First-principles data

Q: What does a calculation of effective masses (r2SCAN on HSE06's structure, without spin-orbit coupling) give for NaNbO2 (P63/mmc)?
A: The smallest principal value of the conduction-band effective mass tensor is 1.09 m0, the electron effective mass in the heaviest direction is 1.64 m0, the electron effective mass for density of states calculations is 4.19 m0, the CB to CB+1 separation ΔE at the CBM k-point is 0.37 eV, the closest approach in energy of the next band to the lowest conduction band in the vicinity of the CBM is 0.09 eV and the mean hole effective mass mh* is 0.72 m0.

Task: estimate the GGA-PBE result for CuAsTe2 (P63mc).
Answer: smallest principal value of the conduction-band effective mass tensor 0.07 m0, electron effective mass in the heaviest direction 0.22 m0, electron effective mass for density of states calculations 0.37 m0, CB to CB+1 separation ΔE at the CBM k-point 0.99 eV, closest approach in energy of the next band to the lowest conduction band in the vicinity of the CBM 0.72 eV and smallest principal effective mass of holes 0.56 m0

Task: estimate the r²SCAN result for Ba2ZrSnO6 (P4/mmm).
Answer: smallest principal value of the conduction-band effective mass tensor 0.35 m0, electron effective mass in the heaviest direction 0.63 m0, electron effective mass for density of states calculations 0.42 m0, CB to CB+1 separation ΔE at the CBM k-point 1.00 eV, closest approach in energy of the next band to the lowest conduction band in the vicinity of the CBM 0.88 eV and magnitude of the exchange splitting of the conduction band edge 0.00 eV

Task: estimate the r2SCAN+rVV10 result for CaMg3Ni2H8 (C2/c).
Answer: smallest principal value of the conduction-band effective mass tensor 0.92 m0, electron effective mass in the heaviest direction 1.67 m0, electron effective mass for density of states calculations 1.41 m0, CB to CB+1 separation ΔE at the CBM k-point 0.90 eV, closest approach in energy of the next band to the lowest conduction band in the vicinity of the CBM 0.43 eV and magnitude of the exchange splitting of the conduction band edge 0.00 eV

Q: What does r²SCAN give for SmSI (R-3m)?
A: The smallest principal value of the conduction-band effective mass tensor is 1.01 m0, the electron effective mass in the heaviest direction is 8.43 m0, the electron effective mass for density of states calculations is 3.88 m0, the CB to CB+1 separation ΔE at the CBM k-point is 0.76 eV, the closest approach in energy of the next band to the lowest conduction band in the vicinity of the CBM is 0.64 eV and the smallest principal effective mass of holes is 0.57 m0.

Task: estimate the r²SCAN result for FeCr2Se4 (C2/m).
Answer: smallest principal value of the conduction-band effective mass tensor 5.25 m0, electron effective mass in the heaviest direction 33.38 m0, electron effective mass for density of states calculations 11.86 m0, CB to CB+1 separation ΔE at the CBM k-point 0.19 eV, closest approach in energy of the next band to the lowest conduction band in the vicinity of the CBM 0.00 eV and magnitude of the exchange splitting of the conduction band edge 0.00 eV

Task: estimate the r²SCAN result for NaTlCr2O8 (I-4).
Answer: smallest principal value of the conduction-band effective mass tensor 0.79 m0, electron effective mass in the heaviest direction 1.04 m0, electron effective mass for density of states calculations 0.84 m0, CB to CB+1 separation ΔE at the CBM k-point 1.85 eV, closest approach in energy of the next band to the lowest conduction band in the vicinity of the CBM 1.75 eV and smallest principal effective mass of holes 2.80 m0

Q: What does r²SCAN give for LiHg2S2I (Cmc21)?
A: The smallest principal value of the conduction-band effective mass tensor is 0.19 m0, the electron effective mass in the heaviest direction is 0.353 m0, the electron effective mass for density of states calculations is 0.249 m0, the CB to CB+1 separation ΔE at the CBM k-point is 1.62 eV, the smallest principal effective mass of holes is 0.248 m0 and the hole effective mass in the heaviest direction is 2.412 m0.

Task: estimate the r2SCAN+rVV10 result for K2PdO2 (Immm).
Answer: smallest principal value of the conduction-band effective mass tensor 1.68 m0, electron effective mass for density of states calculations 12.18 m0, CB to CB+1 separation ΔE at the CBM k-point 3.11 eV, closest approach in energy of the next band to the lowest conduction band in the vicinity of the CBM 2.47 eV, magnitude of the exchange splitting of the conduction band edge 0.00 eV and smallest principal effective mass of holes 1.00 m0

Task: estimate the GGA-PBE result for HfSeI2 (C2/m).
Answer: smallest principal value of the conduction-band effective mass tensor 0.28 m0, electron effective mass for density of states calculations 2.48 m0, CB to CB+1 separation ΔE at the CBM k-point 0.41 eV, closest approach in energy of the next band to the lowest conduction band in the vicinity of the CBM 0.31 eV, smallest principal effective mass of holes 0.36 m0 and hole density-of-states effective mass 3.71 m0

Q: What does r²SCAN give for AlRhO3 (P63/mmc)?
A: The smallest principal value of the conduction-band effective mass tensor is 1.34 m0, the electron effective mass in the heaviest direction is 1.37 m0, the electron effective mass for density of states calculations is 4.13 m0, the CB to CB+1 separation ΔE at the CBM k-point is 0.40 eV, the closest approach in energy of the next band to the lowest conduction band in the vicinity of the CBM is 0.16 eV and the magnitude of the exchange splitting of the conduction band edge is 0.00 eV.

Q: What does r²SCAN give for CaFeAgAs2 (P21/c)?
A: The smallest principal value of the conduction-band effective mass tensor is 0.75 m0, the electron effective mass in the heaviest direction is 2.58 m0, the electron effective mass for density of states calculations is 1.29 m0, the CB to CB+1 separation ΔE at the CBM k-point is 0.08 eV, the closest approach in energy of the next band to the lowest conduction band in the vicinity of the CBM is 0.01 eV and the magnitude of the exchange splitting of the conduction band edge is 0.00 eV.